Computed values

reaction Co(EtCp)2(g) + Al(C2H5)3(g) → CoAl(s) + 2 cyclo[C(CHCH3)CHCHCHCH](g) + 2 C2H4(g) + C2H6(g) + 3/2 H2(g) by RPBE//rev-vdW-DF2 (remark: this method missed its lab check, putting depositions too far uphill) -> electronic reaction energy 1.10 eV, reaction free energy with each gas at 1 bar (200 °C) -2.27 eV, reaction free energy with each gas at 1 bar (300 °C) -2.87 eV, reaction free energy with each gas at 1 bar (400 °C) -3.47 eV
amorphous multicomponent oxide with In, Ga and Zn cations in a mole ratio of 1:1:2, H atom (neighbours Zn at 1.67 Å (which has 3 O), In at 1.81 Å (4 O); nearest O at 2.27 and 2.60 Å) at an O vacancy holding two H (charge +1; as two H on metals; the missing O was bonded to 1 In and 3 Zn; nearest metals Zn at 1.8 Å, Zn at 2.1 Å, In at 2.1 Å, Zn at 2.6 Å and Zn at 3.5 Å) by LAK on r²SCAN geometries (remark: a learned potential made the glass; this form is never the stable one in HSE06) -> net s spin on the atom (in its PAW sphere) 0.080 electrons
OH-terminated amorphous SiO2 (4.1 OH nm⁻²), reaction C2H3O2* + NH3 → AcOH + NH2* at a full inhibitor layer of acetic acid (bound by AcOH + OH* → C2H3O2* + H2O; 3.4 per nm²), in-plane cell area 1.45 nm² by optB88-vdW//r²SCAN+rVV10 (remark: r2SCAN+rVV10 missed its lab check on layers' densities and losses; one patch of a glass that a learned potential made; the slab has a lower form) -> reaction energy (from the separated reactants to the adsorbed products) -0.17 eV, reaction energy (from the separated reactants to the separated products) 0.58 eV, desorption energy of the gaseous product 0.76 eV
gaseous Ni(MeCp)(allyl)⁺, rearranged, cation of: (allyl)(methylcyclopentadienyl)nickel by ωB97M-V//ωB97X-D3(BJ) -> ground-state spin multiplicity 2
gaseous Sn(dmamp)⁺, singlet, cation of: (1-dimethylamino-2-methyl-2-propoxo)tin by ωB97X-D3(BJ) -> zero-point energy 5.498 eV
transition state in the aqueous cleavage of the Ge-H bond of Ge(GeH3)2(SiH3)-H (a cluster model of SiGe) by water, 3 further explicit waters, in pure water, direct path with no adduct; at this point: Ge-O forms, Ge-H breaks and 4 H transfers by ωB97M-V/SMD//B3LYP-D4 -> Ge-H Wiberg bond order (bond to the leaving group) 0.52, intrinsic atomic orbital charge on the central Ge 0.20 e, intrinsic atomic orbital charge on the leaving H -0.30 e, Ge-O Wiberg bond order (forming bond) 0.35
the gas-phase ion-pair formation e⁻ + AlMe2(NiPr2) → AlMe(NiPr2)⁺ + CH3⁻ + e⁻ by r²SCAN-D4//ωB97X-D3(BJ) (remark: not checked against measurements) -> thermochemical threshold energy at 0 K 8.96 eV
W [Im-3m], under a constant hydrostatic pressure of 8 GPa, in shear on (112) along [-1-11], other stresses relaxed, stress and strain counted from the hydrostatic state by r²SCAN -> true shear stress (at 1.4% shear strain) 2.52 GPa, true shear stress (at 3.5% shear strain) 6.19 GPa, true shear stress (at 7% shear strain) 11.7 GPa, true shear stress (at 10.5% shear strain) 16.1 GPa, true shear stress (at 14% shear strain) 19.2 GPa, true shear stress (at 17.5% shear strain) 20.2 GPa
Mo(110) with 3.6 Cl atoms per nm² coadsorbed with a pre-existing (2×1) half monolayer of O in three-fold hollow sites, removal of one surface atom as Mo(g), 1.12 nm² slab cell by r²SCAN+rVV10 (remark: not checked against measurements; a rebuilt layer, which a real surface needn't reach; an upper bound) -> removal energy (at the easiest site found, with any ligands taken from the surface) 6.75 eV
gas-phase reaction BaH2 → BaH + H by a collision-limit estimate on ωB97M(2)//PBE0-D3(BJ) (remark: not checked against measurements) -> log10 of an upper bound on the high-pressure rate constant in s⁻¹ (200 °C) -10.1, log10 of an upper bound on the high-pressure rate constant in s⁻¹ (300 °C) -5.6, log10 of an upper bound on the high-pressure rate constant in s⁻¹ (400 °C) -2.5
excess hydrogen atom in a-Cu50Zr50, in one simulation cell, at the highest saddle point of the most favorable long-range diffusion path, 1.91, 1.92 and 1.92 Å from neighboring Zr atoms, excluding zero-point energy by RPBE on rescaled r²SCAN geometries (remark: the same calculation in r2SCAN missed its lab check on diffusion barriers; for H in metallic glasses such barriers are mostly above the measured ones; a learned potential made the glass) -> activation energy of permeation (per atom, from H2 gas) -0.19 eV, activation energy of diffusion 0.58 eV
neutral K atom interacting with a neutral Pb atom in vacuum, lowest unrestricted SCF solution located by scalar-relativistic MP2 (remark: less sure, as one determinant describes the pair poorly; unlike r2SCAN's) -> net number of unpaired spins (0.5 Å apart) 1